crystal & system & functional & remark & static relative permittivity ε$_r$ (lowest principal value) & intermediate principal static dielectric constant & highest principal value of the static permittivity tensor \\
\hline
(001)-oriented TiO$_2$/SnO$_2$ superlattice in the rutile structure & 3 and 1 cation planes in turn, stress-free, space group Imma, the ideal rutile cell's axes a ≤ b, single domain at 0 K and fixed strain & GGA-PBEsol & the same calculation in r2SCAN+rVV10 missed its lab check; undoped rutile TiO2 comes out much too soft & 30.0 & 188 & 234 \\
a (001) superlattice of rock-salt MgO and BeO & 1 and 1 cation planes in turn, stress-free, space group P21, pseudocubic axes a ≤ b, single domain at 0 K and fixed strain & r²SCAN+rVV10 with PBEsol's Born charges and ε∞ & not checked against measurements; the rock-salt cell is probably only metastable; r2SCAN+rVV10 misses the rise in permittivity seen in real (Be,Mg)O films & 6.83 & 7.84 & 8.18 \\
(W, N) co-doped rutile TiO$_2$ with 1 W replacing Ti and 2 N replacing O in 8 formula units & lowest arrangement found, stress-free, space group Cm, the ideal rutile cell's axes a ≤ b, single domain at 0 K and fixed strain & r²SCAN+rVV10 with PBEsol's Born charges and ε∞ & this method missed its lab check; the cell is polar, so this may be a frozen ferroelectric's response; undoped rutile TiO2 comes out much too soft & 145 & 191 & 281 \\
(110)-oriented TiO$_2$/ZrO$_2$ superlattice in the rutile structure & 2 and 1 cation planes in turn, stress-free, space group P-1, the ideal rutile cell's axes a ≤ b, single domain at 0 K and fixed strain & GGA-PBEsol & the same calculation in r2SCAN+rVV10 missed its lab check; the rutile cell can't hold a distortion that may lower it; undoped rutile TiO2 comes out much too soft & 26.0 & 79.9 & 116 \\
rutile TiO2 with 2 Sc for Ti and 1 W for Ti in 8 formula units & lowest arrangement found, stress-free, space group Imm2, the ideal rutile cell's axes a ≤ b, single domain at 0 K and fixed strain & GGA-PBEsol & the same calculation in r2SCAN+rVV10 missed its lab check; the cell is polar, so this may be a frozen ferroelectric's response; undoped rutile TiO2 comes out much too soft & 29.1 & 99.9 & 129 \\
Ruddlesden-Popper Sr5Ti4O13 & (001) film clamped to the lattice of SrMoO3, space group Cmc21, the ideal Ruddlesden-Popper cell's axes a ≤ b, single domain at 0 K and fixed strain & GGA-PBEsol & the same calculation in r2SCAN+rVV10 missed its lab check; the cell is polar, so this may be a frozen ferroelectric's response & 38.3 & 70.5 & 115 \\
rutile TiO2 with 1 Ca for Ti and 2 F for O in 16 formula units & lowest arrangement found, stress-free, space group P1, the ideal rutile cell's axes a ≤ b, single domain at 0 K and fixed strain & GGA-PBEsol & the same calculation in r2SCAN+rVV10 missed its lab check; the rutile cell can't hold a distortion that may lower it; undoped rutile TiO2 comes out much too soft & 68.0 & 234 & 345 \\
perovskite cell of 8 CaTiO$_3$ units with 1 of its titanium atoms replaced by tin & stress-free, space group P1, pseudocubic axes a ≤ b ≤ c, single domain at 0 K and fixed strain & r²SCAN+rVV10 with PBEsol's Born charges and ε∞ & this method missed its lab check; functionals disagree on how polar it is; the cell is polar, so this may be a frozen ferroelectric's response; r2SCAN+rVV10 overestimates undoped CaTiO3's permittivity & 160 & 197 & 227 \\
rutile TiO2 with 1 Mg for Ti and 1 O vacancy in 8 formula units & lowest arrangement found, (110) film clamped to the lattice of RuO2, space group P1, the ideal rutile cell's axes a ≤ b, single domain at 0 K and fixed strain & r²SCAN+rVV10 with PBEsol's Born charges and ε∞ & this method missed its lab check; for one orientation of the dopants; the cell is polar, so this may be a frozen ferroelectric's response; undoped rutile TiO2 comes out much too soft & 66.9 & 93.4 & 218 \\
rutile TiO$_2$ supercell (16 formula units) containing 1 oxygen vacancy and 1 Mg substituting for Ti & lowest arrangement found, stress-free, space group Cm, the ideal rutile cell's axes a ≤ b, single domain at 0 K and fixed strain & GGA-PBEsol & the same calculation in r2SCAN+rVV10 missed its lab check; the cell is polar, so this may be a frozen ferroelectric's response; undoped rutile TiO2 comes out much too soft & 134 & 167 & 277 \\
cell of 16 MgO formula units in the NaCl structure with 1 Be substituting for Mg & (111) film at -2% biaxial strain, space group Cm, pseudocubic axes a ≤ b ≤ c, single domain at 0 K and fixed strain & GGA-PBEsol & the same calculation in r2SCAN+rVV10 missed its lab check; r2SCAN+rVV10 misses the rise in permittivity seen in real (Be,Mg)O films & 9.50 & 9.67 & 10.6 \\
TiO$_2$ in the rutile structure with Te occupying 1 of the Ti sites in 8 formula units & stress-free, space group C2/m, the ideal rutile cell's axes a ≤ b, single domain at 0 K and fixed strain & DFT-LDA & the same calculation in r2SCAN+rVV10 missed its lab check; functionals disagree over twofold along one direction; functionals disagree on whether it's polar; the gap is narrow, which makes responses unsure; undoped rutile TiO2 comes out much too soft & 110 & 253 & 429 \\
cell of 16 MgO formula units in the NaCl structure with 2 Be substituting for Mg & one quasi-random cell, (111) film clamped to the lattice of VN, space group P1, pseudocubic axes a ≤ b ≤ c, single domain at 0 K and fixed strain & DFT-LDA & the same calculation in r2SCAN+rVV10 missed its lab check; r2SCAN+rVV10 misses the rise in permittivity seen in real (Be,Mg)O films & 9.02 & 10.3 & 10.7 \\
SrHfO$_3$ perovskite & (110) film at -2% biaxial strain, space group Pnma, pseudocubic axes a ≤ b, single domain at 0 K and fixed strain & GGA-PBEsol & not checked against measurements & 23.1 & 24.2 & 29.8 \\
rutile TiO$_2$ supercell (8 formula units) containing 1 oxygen vacancy and 1 Mg substituting for Ti & lowest arrangement found, (110) film at +2% biaxial strain, space group P1, the ideal rutile cell's axes a ≤ b, single domain at 0 K and fixed strain & DFT-LDA & the same calculation in r2SCAN+rVV10 missed its lab check; for one orientation of the dopants; the cell is polar, so this may be a frozen ferroelectric's response; undoped rutile TiO2 comes out much too soft & 45.5 & 63.2 & 610 \\
perovskite BaTiO3 with 1 Sc for Ti and 1 Ta for Ti in 8 formula units & lowest arrangement found, stress-free, space group Cm, pseudocubic axes a ≤ b ≤ c, single domain at 0 K and fixed strain & GGA-PBEsol & the same calculation in r2SCAN+rVV10 missed its lab check; the cell is polar, so this may be a frozen ferroelectric's response & 30.4 & 65.9 & 74.4 \\